First-principles data

Compound	Case	Theory	Remark	Result
gas-phase electron-impact dissociative ionization Cr(CO)5(OH2) + e⁻ → H2O⁺ + Cr(CO)5 + 2e⁻	-	B2GP-PLYP-D3(BJ)//ωB97X-D3(BJ)	not checked against measurements	thermodynamic threshold energy at 0 K 13.35 eV
AlCl2I adsorbed on Al/Cu-terminated η2-CuAl(001) (axes b < c < a)	-	detailed balance with unit sticking on RPBE//rev-vdW-DF2	the same calculation in rev-vdW-DF2 missed its lab check on binding energies	log10 k_des (s⁻¹) at 200 °C 3.4; log10 k_des (s⁻¹) at 300 °C 5.8; log10 k_des (s⁻¹) at 400 °C 7.5
perovskite BaTiO3 with 1 Al_Ti and 1 Nb_Ti substitutions in 8 formula units	lowest-energy config. found, stress = 0, SG Cm, pseudocubic a ≤ b ≤ c	r²SCAN+rVV10	not checked against measurements; the cell is polar, so this may be a frozen ferroelectric's response; includes local shifts around the defects	ionic polarization calculated from formal charges 14.5 μC/cm2
amorphous ternary oxide containing indium and zinc in a mole ratio of 5 to 1	In atom (bonded to 5 O; 3.46 Å from the defect) at interstitial H (charge -1; as a hydroxyl; nearest metals In at 2.4 Å, In at 2.7 Å, In at 2.8 Å, In at 2.8 Å and Zn at 3.2 Å)	HSE06 on r²SCAN geometries	such values missed their lab check, which had only other elements; a learned potential made the glass; it may ionize in a larger cell; metals trap two of the electrons, and in HSE06 such forms are almost never as stable as charge +1; includes a lasting rearrangement of the glass; the sign means little, as η is near 1	QCC C_Q for In-115 -112 MHz
the aqueous cleavage of the Ti-O bond of Ti(OH)3-OSi(OH)3 (a cluster model of a silicate of Ti) by HF2⁻	3 further explicit waters, etchant at 1 mol/L, a path on which the metal first binds the new group	ωB97M-V/SMD//B3LYP-D4	this method missed its lab check; includes the metal's uptake of water; the metal may hold too few waters; forms with a further bridge, which can be much lower, were left out	Gibbs free energy at 25 °C of the 3rd intermediate (bond uncleaved, newly coordinated non-aqua ligand on the metal) minus that of the isolated reactants -42.5 kJ mol⁻¹; G_rel of the 4th TS (Ti–O bond-breaking step, 25 °C, separated reactants as reference) -34.6 kJ mol⁻¹; relative Gibbs energy of the post-reaction complex (25 °C, separated reactants as zero) -44.4 kJ mol⁻¹
an O vacancy with added N near the interface of amorphous HfO2 on amorphous In3GaZn2O8	0.5 Å into the amorphous In3GaZn2O8 from interface 1	TASK	one site in one model; a metastable level in HSE06; the glass itself may hold the carrier; the defect moves or rebonds away from this site; includes a wider rearrangement of the stack; the same calculation in HSE06 missed its lab check	Fermi level above the amorphous In3GaZn2O8 VBM at which charge states +3 and +2 have equal formation energy 1.53 eV
H loss from SiH4* to give SiH3* and H* on the Si-terminated (110) facet of Mo3Si already carrying 17.7 Si adatoms per nm²	1.35 nm² of surface per periodic cell	optB88-vdW//rev-vdW-DF2	not checked against measurements; the surface itself rearranges; the layer rearranges into a lower form than its reference; the search may have missed a lower arrangement of the layer	reaction energy for separately adsorbed reactants and products -0.53 eV
AlEt3 adsorbed on GaN(0001), with NH2 on three in four of the top Ga atoms and NH3 on the rest	coverage 0.95 per nm², intact	rev-vdW-DF2//r²SCAN+rVV10	not checked against measurements; the slab has an unscreened polarization field; counts from the monomer, though the vapour can be largely dimers	E_ads (negative for stable adsorption) -0.95 eV
pristine Rh(111)	C atom (bonded to 3 H and C; one of 2 alike) of intact adsorbed HNEt2, θ = 1.01 nm⁻²	r²SCAN on r²SCAN+rVV10 geometries	-	net Bader charge of the carbon atom in the ground state -0.01 e; Q_Bader of C (final state, incl. core-hole charge) -1.11 e; ΔN_Bader of the adsorbate (core-hole state minus ground state, overestimates charge transfer) 0.37; range (max − min) of C 1s shifts over like atoms in the initial-state approximation 0.14 eV
the reaction IrF6* → IrF5* + F* on Ir(111) precovered with 7.8 O per nm²	1.03 nm² cell	harmonic transition-state theory on rev-vdW-DF2	this method missed its lab check on clean surfaces' barriers; may be too fast, as any rise to the separated fragments isn't counted	log10 of the forward rate constant in s⁻¹ at 200 °C 0.9; log10 of the forward rate constant in s⁻¹ at 300 °C 2.9; log10 of the forward rate constant in s⁻¹ at 400 °C 4.2; log10 of the reactive sticking coefficient at 300 °C, neglecting site blocking by the layer -0.4
N(CH3)2* + SiF2* formation from SiF2N(CH3)2* on the (210) plane of HfSi with a terminating Si layer (unit cell edges b < c < a)	-	harmonic transition-state theory on rev-vdW-DF2	this method missed its lab check on barriers	log10 of the forward rate constant in s⁻¹ at 200 °C 6.8; log10 of the forward rate constant in s⁻¹ at 300 °C 8.0; log10 of the forward rate constant in s⁻¹ at 400 °C 8.9; log10 k_b (s⁻¹ per site, unit coverages) at 300 °C 11.5
surface-hydroxylated bixbyite-structured In2O3(111) bearing 3.4 bridge-bonded OH per nm²	F atom (in F5W; bonded to W; F-W 1.84 Å; one of 2 alike) of the adsorbed product of the step O-H* + WF6 → O-WF5* + HF, θ = 0.56 nm⁻²	HSE06 ΔSCF on r²SCAN+rVV10 geometries	its lab check passed, but had no case like this; the product may have lower forms; less sure, as electrons probably drifted into a level that the hole pulls down	F 1s BE (vs. E_vac of the adsorbate-free surface, one-point calibration to experiment) 690.80 eV